First-principles data

A Zn atom (neighbours O at 1.92, 1.96, 1.99 and 2.20 Å; H at 1.68 Å; nearest metal Ga at 2.99 Å; 1.68 Å from the defect) at interstitial H (charge 0; as H on metal; nearest metals Zn at 1.7 Å, Ga at 2.1 Å, Ga at 2.6 Å, In at 2.9 Å and In at 3.3 Å) in non-crystalline InGaZnO4 formed by cooling at 3 kelvin per picosecond was studied in HSE06 on r2SCAN geometries (remark: a learned potential made the glass; the structure isn't a minimum in HSE06; this form is never the stable one in HSE06), where its local s spin magnetization inside the PAW sphere equals -0.013 electrons, its p-orbital spin population in the atom's PAW sphere equals -0.001 electrons and its spin-up minus spin-down d occupation in the atom's PAW sphere equals 0.093 electrons.